Relaxed structures from a DFT study of Sb on P's site at the In core of the 30° Shockley partial in InP (F-43m)

They can include metastable forms and reference structures, such as a clean host or a free molecule. Learned potentials proposed many of the starting structures, and made any amorphous part.

The defect in the dipole's cell (In288P287Sb), relaxed in r2SCAN:
576
Lattice="22.3452 -20.4671 0.9988 21.172 20.4671 -0.9253 0 0 16.707" pbc="T T T"
P 13.007 9.782 -0.406
In 27.548 7.218 -0.258
P 27.511 9.775 -0.257
In 15.441 10.607 -0.268
In 29.904 10.647 -0.34
P 17.896 6.384 -0.229
P 25.141 6.373 -0.198
In 20.314 7.226 -0.194
P 20.284 9.781 -0.208
In 22.697 10.629 -0.204
P 15.48 13.162 -0.231
P 22.698 13.185 -0.163
In 17.895 14.038 -0.168
In 25.103 14.036 -0.198
P 17.965 16.597 -0.075
P 25.129 16.592 -0.113
In 20.39 17.466 -0.053
In 15.858 0.441 0.032
In 22.935 0.413 0.02
P 13.521 -0.48 0.139
In 27.993 -2.98 0.23
In 13.547 -3.035 0.294
P 32.98 -3.736 0.36
In 11.174 -6.566 0.486
In 32.952 -6.32 0.476
P 11.225 -4.05 0.496
P 8.734 -7.279 0.622
In 6.345 -3.003 0.74
In 35.427 -2.933 0.836
P 6.396 -0.44 0.874
In 4.063 0.471 0.996
P 43.004 -0.447 1.116
In 40.621 0.424 1.196
P 4.41 3.006 1.247
In 6.861 3.836 1.306
P 35.639 -0.406 1.355
P 6.924 6.392 1.421
In 35.925 3.917 1.55
P 9.977 -0.637 1.631
P 35.967 6.462 1.57
In 9.362 7.208 1.616
P 11.893 2.921 1.717
P 33.525 3.138 1.69
In 31.14 7.299 1.709
P 31.126 9.843 1.734
In 11.797 10.674 1.661
In 14.303 3.824 1.842
P 14.246 6.379 1.762
P 28.759 6.389 1.827
P 16.66 9.773 1.83
In 26.31 10.626 1.838
P 19.183 2.972 1.95
In 28.822 3.829 1.888
P 21.524 6.376 1.901
In 16.673 7.218 1.852
In 23.935 7.223 1.89
P 23.902 9.779 1.881
In 19.077 10.629 1.881
P 19.096 13.188 1.923
P 26.304 13.183 1.875
In 21.509 14.042 1.938
P 31.272 -0.445 1.969
P 26.423 2.97 1.955
In 21.596 3.821 1.965
P 21.569 16.6 2.032
In 23.979 17.468 2.003
P 24.166 -0.442 2.107
In 12.245 0.41 2.143
In 19.344 0.424 2.13
In 26.564 0.416 2.071
P 16.943 -0.428 2.183
P 19.543 -17.479 2.308
In 21.946 -16.614 2.257
P 22.011 -14.056 2.338
In 24.426 -13.207 2.343
In 21.994 -6.391 2.339
P 21.926 -3.837 2.261
In 17.1 -2.981 2.298
In 24.339 -2.992 2.267
In 33.514 0.674 2.345
In 17.203 -13.184 2.405
P 17.202 -10.63 2.43
P 24.447 -10.648 2.372
In 19.61 -9.79 2.378
In 26.868 -9.804 2.416
P 19.582 -7.235 2.359
P 26.858 -7.245 2.382
In 14.75 -6.403 2.449
P 14.706 -3.846 2.409
P 29.234 -3.835 2.351
In 31.654 -2.944 2.385
In 29.28 -6.392 2.456
In 9.961 -3.101 2.478
P 31.729 -10.684 2.559
In 12.373 -9.817 2.567
P 12.354 -7.266 2.61
P 34.166 -7.218 2.594
In 7.53 -6.433 2.717
In 36.603 -6.403 2.828
P 7.558 -3.882 2.777
In 7.83 0.432 2.803
P 36.665 -3.844 2.914
In 39.111 -3.007 3.021
P 2.994 -0.44 3.109
P 39.385 -0.457 3.248
In 0.61 0.437 3.177
In 36.993 0.371 3.405
P 8.138 2.932 3.377
P 37.104 2.962 3.585
In 10.594 3.727 3.744
P 10.586 6.31 3.726
In 34.767 7.283 3.674
In 32.379 3.991 3.807
P 32.341 6.521 3.797
In 13.003 7.213 3.831
P 13.008 9.786 3.768
In 29.92 10.665 3.833
P 17.892 6.365 3.95
In 27.552 7.238 3.916
P 27.521 9.795 3.918
In 15.434 10.633 3.901
P 15.459 13.196 3.928
P 15.526 2.967 3.967
P 30.035 2.97 3.961
In 17.954 3.811 4.024
In 25.214 3.824 4.035
P 25.148 6.381 3.976
In 20.309 7.22 3.985
P 20.289 9.778 3.969
In 22.702 10.631 3.974
P 22.717 13.19 4.014
In 17.883 14.041 4.011
In 25.125 14.051 3.979
In 30.122 0.389 4.096
P 22.812 2.971 4.061
P 17.948 16.599 4.116
P 25.193 16.613 4.062
In 20.368 17.464 4.129
P 20.577 -0.439 4.204
P 27.73 -0.45 4.191
In 15.658 0.424 4.234
In 22.969 0.419 4.185
P 23.14 -17.471 4.343
In 25.558 -16.608 4.345
In 20.718 -2.99 4.344
In 18.323 -16.626 4.404
P 25.633 -14.052 4.436
In 20.798 -13.206 4.432
P 23.208 -7.242 4.434
In 18.376 -6.393 4.449
P 18.316 -3.839 4.379
P 25.563 -3.845 4.374
In 27.983 -2.992 4.414
P 13.219 -0.436 4.369
P 18.391 -14.062 4.478
In 28.057 -13.206 4.501
P 20.813 -10.646 4.464
P 28.093 -10.644 4.516
In 16 -9.794 4.529
In 23.228 -9.799 4.457
P 15.973 -7.243 4.52
In 25.628 -6.401 4.46
P 32.991 -3.728 4.534
In 13.473 -2.986 4.475
P 13.598 -10.643 4.627
In 30.521 -9.794 4.627
P 30.534 -7.221 4.564
In 11.111 -6.356 4.671
In 32.955 -6.312 4.653
P 11.055 -3.764 4.689
P 8.728 -7.25 4.798
In 6.435 -2.997 4.908
In 35.459 -2.975 5.013
P 6.752 -0.439 4.998
In 4.311 0.43 5.139
In 33.59 0.661 5.141
P 42.893 -0.443 5.297
In 40.503 0.428 5.382
P 4.453 2.984 5.414
P 35.828 -0.479 5.506
In 6.889 3.82 5.463
P 6.936 6.381 5.583
In 35.953 3.904 5.684
P 35.975 6.453 5.745
In 9.367 7.207 5.784
In 11.797 10.673 5.835
P 11.841 2.886 5.924
P 33.565 3.114 5.865
P 14.231 6.356 5.941
In 31.133 7.305 5.899
P 31.122 9.848 5.912
In 14.274 3.793 6.03
In 28.812 3.831 6.027
P 28.753 6.392 5.998
In 16.66 7.208 6.022
P 16.655 9.766 5.99
In 26.308 10.622 6.016
P 19.19 2.972 6.125
P 26.415 2.971 6.126
In 21.6 3.821 6.141
P 21.526 6.375 6.077
In 23.937 7.221 6.065
P 23.901 9.777 6.059
In 19.073 10.624 6.054
P 19.098 13.183 6.091
P 26.297 13.176 6.06
In 21.511 14.042 6.106
P 31.464 -0.382 6.174
P 21.577 16.6 6.194
In 23.986 17.477 6.159
P 16.964 -0.438 6.279
P 24.143 -0.446 6.296
In 19.358 0.423 6.265
In 26.533 0.417 6.264
In 21.928 -16.613 6.433
P 21.922 -3.839 6.446
In 24.335 -2.995 6.447
P 19.52 -17.479 6.481
P 22.003 -14.055 6.515
In 24.416 -13.197 6.52
P 24.447 -10.64 6.548
P 19.58 -7.235 6.542
In 21.992 -6.394 6.519
P 14.707 -3.855 6.535
P 29.258 -3.815 6.525
In 17.099 -2.989 6.454
In 17.206 -13.185 6.578
P 17.202 -10.631 6.613
In 19.61 -9.791 6.557
In 26.87 -9.796 6.595
P 26.866 -7.235 6.559
In 14.755 -6.409 6.606
In 29.291 -6.377 6.632
In 31.681 -2.906 6.561
In 12.103 0.403 6.564
P 31.731 -10.685 6.733
In 12.368 -9.814 6.705
P 12.355 -7.267 6.7
P 34.163 -7.22 6.77
In 7.524 -6.446 6.907
In 9.925 -3.1 6.919
In 36.597 -6.404 7.014
P 7.526 -3.9 7
P 36.649 -3.846 7.121
In 39.087 -2.99 7.207
P 3.022 -0.428 7.189
In 7.685 0.449 7.233
In 0.629 0.438 7.275
P 39.309 -0.436 7.467
In 36.913 0.464 7.605
P 8.093 2.967 7.581
P 9.934 -0.628 7.746
P 37.103 3.018 7.765
In 34.754 7.295 7.839
In 10.562 3.744 7.941
In 32.36 3.916 7.95
P 10.576 6.321 7.905
P 13.007 9.782 7.942
P 32.346 6.47 7.959
In 12.998 7.211 8.007
In 29.903 10.65 8.011
P 15.555 2.974 8.14
P 29.997 3.001 8.125
P 17.896 6.384 8.124
In 27.546 7.22 8.095
P 20.284 9.782 8.147
P 27.511 9.777 8.096
In 15.439 10.613 8.07
P 15.477 13.169 8.087
In 30.17 0.45 8.2
P 22.808 2.967 8.24
In 17.969 3.833 8.195
In 25.215 3.819 8.213
P 25.14 6.374 8.155
In 20.314 7.226 8.16
In 22.697 10.629 8.151
P 22.698 13.185 8.193
In 17.893 14.041 8.18
In 25.103 14.036 8.157
P 25.13 16.592 8.243
P 27.775 -0.435 8.336
P 17.965 16.6 8.277
In 20.389 17.467 8.298
P 20.528 -0.435 8.388
In 15.858 0.442 8.386
In 22.931 0.413 8.368
P 23.147 -17.473 8.503
In 25.567 -16.612 8.501
P 25.572 -3.839 8.548
In 20.7 -2.986 8.521
P 13.522 -0.479 8.493
In 18.335 -16.615 8.585
P 25.635 -14.056 8.6
In 20.801 -13.203 8.612
P 20.818 -10.645 8.64
In 23.231 -9.797 8.635
P 23.213 -7.24 8.61
In 18.361 -6.388 8.628
In 25.631 -6.395 8.634
P 18.292 -3.832 8.558
In 13.547 -3.034 8.648
In 27.991 -2.979 8.581
P 18.394 -14.054 8.655
In 28.063 -13.221 8.667
P 28.092 -10.656 8.689
In 15.983 -9.79 8.705
P 15.953 -7.233 8.701
P 30.528 -7.23 8.741
P 32.975 -3.747 8.711
P 13.57 -10.616 8.8
In 30.518 -9.804 8.802
In 11.174 -6.565 8.841
In 32.95 -6.327 8.832
P 11.225 -4.049 8.851
P 8.734 -7.276 8.975
In 6.345 -3.004 9.095
In 35.413 -2.922 9.192
P 6.397 -0.441 9.229
P 42.99 -0.444 9.448
In 4.063 0.47 9.352
In 40.603 0.425 9.507
P 35.585 -0.381 9.607
P 4.409 3.004 9.602
In 6.86 3.832 9.66
P 6.921 6.388 9.774
In 35.922 3.917 9.863
P 35.965 6.462 9.91
P 9.978 -0.637 9.988
P 33.52 3.147 10.036
In 9.36 7.201 9.969
In 31.138 7.303 10.049
In 11.795 10.659 10.012
P 11.893 2.921 10.071
P 14.245 6.38 10.114
P 31.125 9.847 10.083
In 14.303 3.824 10.195
In 28.821 3.828 10.235
P 28.759 6.389 10.177
In 16.671 7.222 10.202
In 23.935 7.223 10.245
P 16.656 9.778 10.174
P 23.902 9.779 10.236
In 19.073 10.632 10.233
In 26.31 10.627 10.193
P 26.304 13.183 10.23
P 31.252 -0.466 10.316
P 19.183 2.973 10.304
P 26.422 2.97 10.305
In 21.595 3.821 10.319
P 21.524 6.376 10.255
P 19.09 13.191 10.274
In 21.504 14.046 10.291
In 26.555 0.415 10.409
P 21.563 16.604 10.387
In 23.975 17.469 10.357
P 16.944 -0.428 10.536
P 24.159 -0.444 10.454
In 12.246 0.411 10.497
In 19.344 0.425 10.484
In 21.943 -16.616 10.604
P 21.925 -3.838 10.614
In 24.338 -2.994 10.619
P 19.54 -17.48 10.651
P 22.008 -14.058 10.69
In 24.423 -13.21 10.695
P 24.443 -10.652 10.725
In 19.61 -9.79 10.729
P 26.85 -7.252 10.735
P 19.582 -7.235 10.711
In 21.993 -6.392 10.691
P 29.219 -3.846 10.703
In 17.101 -2.98 10.651
In 31.638 -2.966 10.727
In 33.482 0.683 10.701
In 17.201 -13.184 10.751
P 17.201 -10.631 10.781
In 26.863 -9.81 10.768
In 14.75 -6.402 10.802
In 29.271 -6.403 10.808
P 14.707 -3.846 10.762
In 9.962 -3.101 10.833
P 31.725 -10.693 10.912
In 12.373 -9.816 10.924
P 34.161 -7.236 10.946
P 12.355 -7.265 10.966
In 7.53 -6.433 11.072
P 7.558 -3.882 11.132
In 36.605 -6.44 11.158
P 36.67 -3.889 11.23
In 7.828 0.43 11.159
In 39.102 -3.006 11.372
P 2.978 -0.438 11.459
In 0.589 0.436 11.521
P 39.409 -0.457 11.569
In 37.038 0.421 11.584
P 8.136 2.93 11.732
P 37.113 2.992 11.9
In 34.774 7.273 12.026
In 10.593 3.724 12.098
In 32.365 4.019 12.139
P 10.585 6.306 12.081
P 32.336 6.543 12.142
P 13.006 9.78 12.123
In 13.002 7.208 12.185
In 29.922 10.663 12.186
P 15.526 2.969 12.321
P 30.031 2.968 12.308
P 17.889 6.37 12.302
P 25.15 6.379 12.33
In 20.307 7.221 12.338
In 27.555 7.237 12.268
P 20.286 9.78 12.322
P 27.522 9.793 12.272
In 15.434 10.625 12.253
In 22.699 10.633 12.328
P 15.455 13.186 12.278
In 25.122 14.052 12.333
In 30.078 0.383 12.422
P 22.813 2.97 12.414
In 17.954 3.814 12.377
In 25.216 3.822 12.387
P 22.714 13.192 12.367
In 17.875 14.042 12.364
P 25.19 16.614 12.416
P 27.696 -0.459 12.535
In 22.971 0.418 12.538
P 17.938 16.603 12.469
In 20.359 17.47 12.482
P 20.578 -0.439 12.558
In 15.66 0.424 12.588
P 23.131 -17.473 12.693
In 18.33 -16.608 12.744
In 25.551 -16.614 12.697
P 18.316 -3.84 12.733
P 25.557 -3.849 12.728
In 20.718 -2.99 12.697
P 13.221 -0.435 12.722
P 25.626 -14.058 12.788
P 18.394 -14.049 12.827
In 20.802 -13.201 12.785
P 20.813 -10.643 12.817
In 23.228 -9.799 12.81
P 23.205 -7.243 12.788
In 18.376 -6.393 12.803
In 25.624 -6.404 12.814
In 13.475 -2.986 12.83
In 27.977 -2.998 12.768
In 28.05 -13.216 12.854
P 28.082 -10.657 12.869
In 16.001 -9.795 12.882
P 30.508 -7.25 12.918
P 15.974 -7.244 12.873
P 32.938 -3.796 12.882
P 13.601 -10.65 12.98
In 30.509 -9.817 12.981
In 11.112 -6.357 13.027
In 32.926 -6.367 13.007
P 11.057 -3.765 13.044
P 8.73 -7.252 13.152
In 35.419 -3.178 13.336
In 6.432 -2.997 13.262
P 6.742 -0.439 13.352
In 4.298 0.428 13.492
In 33.439 0.738 13.5
P 42.878 -0.437 13.649
In 40.484 0.438 13.732
P 4.447 2.982 13.768
In 6.884 3.816 13.817
Sb 35.843 -0.503 13.905
P 6.932 6.377 13.938
In 35.957 3.871 14.029
P 35.979 6.431 14.097
In 9.364 7.201 14.139
P 33.539 3.171 14.213
In 11.793 10.661 14.193
P 11.841 2.886 14.278
P 14.231 6.356 14.297
In 31.134 7.305 14.256
P 16.651 9.769 14.349
P 31.124 9.849 14.267
In 14.274 3.793 14.384
In 28.814 3.83 14.378
P 21.526 6.375 14.43
P 28.755 6.391 14.351
In 16.659 7.21 14.377
In 23.938 7.22 14.418
P 23.901 9.776 14.412
In 19.07 10.626 14.408
In 26.309 10.621 14.369
P 19.093 13.185 14.444
P 26.297 13.175 14.412
P 31.381 -0.394 14.517
P 19.19 2.973 14.478
P 26.416 2.97 14.48
In 21.602 3.82 14.494
In 21.507 14.045 14.459
P 21.572 16.603 14.546
In 23.982 17.479 14.512
P 16.966 -0.437 14.633
In 19.361 0.423 14.619
In 26.53 0.416 14.621
P 24.14 -0.447 14.652
P 19.509 -17.469 14.832
In 21.922 -16.614 14.786
P 21.922 -3.84 14.801
In 17.1 -2.989 14.808
In 24.334 -2.996 14.802
P 22.001 -14.055 14.868
In 17.204 -13.187 14.93
In 24.415 -13.199 14.874
P 24.445 -10.642 14.902
In 19.61 -9.791 14.911
In 26.867 -9.799 14.95
P 19.579 -7.236 14.896
P 26.861 -7.239 14.914
In 21.991 -6.394 14.874
P 14.708 -3.856 14.889
P 29.254 -3.819 14.879
In 31.68 -2.911 14.915
In 12.103 0.403 14.917
P 17.201 -10.632 14.967
In 14.756 -6.41 14.96
In 29.285 -6.381 14.988
P 31.726 -10.694 15.088
In 12.373 -9.821 15.059
P 12.357 -7.272 15.054
P 34.16 -7.235 15.128
In 7.524 -6.448 15.26
In 9.925 -3.101 15.272
In 36.607 -6.454 15.39
P 7.526 -3.902 15.353
P 36.649 -3.908 15.485
P 3.011 -0.426 15.544
In 39.072 -3 15.565
In 0.615 0.438 15.632
In 7.683 0.448 15.585
P 39.367 -0.447 15.855
P 8.092 2.966 15.934
P 9.933 -0.628 16.096
P 37.118 3.073 16.149
In 37.032 0.534 16.162
In 34.763 7.282 16.193
In 10.562 3.743 16.295
In 32.353 3.928 16.321
P 10.575 6.32 16.26
P 32.347 6.478 16.321
In 12.997 7.211 16.363
P 15.555 2.974 16.494
P 29.994 3.005 16.482
In 17.969 3.833 16.548
In 30.152 0.456 16.569
P 22.81 2.966 16.594
In 25.217 3.818 16.569
P 20.531 -0.434 16.744
P 27.765 -0.436 16.698
P 23.14 -17.472 16.858
In 18.355 -16.591 16.949
In 25.562 -16.613 16.854
P 18.292 -3.833 16.912
P 25.573 -3.838 16.903
In 20.7 -2.986 16.875
P 25.634 -14.056 16.954
P 18.402 -14.037 17.012
In 20.809 -13.194 16.966
In 28.062 -13.22 17.021
P 28.093 -10.655 17.043
P 20.821 -10.638 16.995
In 23.234 -9.794 16.99
P 23.214 -7.238 16.965
In 18.361 -6.389 16.982
In 25.632 -6.394 16.99
In 15.984 -9.792 17.06
P 15.953 -7.235 17.055
P 30.531 -7.227 17.095
P 13.574 -10.627 17.154
In 30.519 -9.801 17.156
